When a Cl<sub>S</sub> center (next to 2 In and 1 Sc) in ScInS<sub>3</sub> [Cc] (1 in 18) is calculated with r2SCAN+D3(BJ), the lattice parameter a is 3.855 Å, the unit cell dimension b is 18.88 Å, the cell length c is 6.402 Å, the average distance from the dopant site to its 3 nearest neighbors is 2.651 Å and the relative change in volume per atom is 0.211 %.
We ran HSE06 on CdSnO3 [R3c] and found that its lattice parameter a is 5.515 Å, its cell length c is 14.06 Å, its calculated density is 7.510 g/cm³, its average nearest-neighbor distance is 2.077 Å and its average distance between Cd and its 3 nearest neighbours is 2.205 Å. In the lab, CdSnO3 (perovskite type, Pnma) shows a density of 7.615 g/cm³ (X-ray cell volume).
When Sc substituting for Ta (12-fold site) in Ta3B2 [P4/mbm] (1 in 18) is calculated with r2SCAN, the lattice parameter a is 6.197 Å, the cell length c is 3.297 Å, the average distance from the dopant site to its 12 nearest neighbors is 2.737 Å and the relative change in volume per atom is 0.471 %.
When a H<sub>O</sub> center in delafossite copper aluminum dioxide [R-3m] (1 in 14) is calculated with r2SCAN, the lattice parameter a is 2.838 Å, the cell length c is 17.11 Å, the average distance from the dopant site to its 4 nearest neighbors is 1.949 Å and the relative change in volume per atom is 0.461 %.